{"compound": "amorphous Zr64Si20Hf16 oxynitride with 15% N", "method": "r²SCAN", "remark": "a learned potential made the glass", "static dielectric constant ε0": 19.0}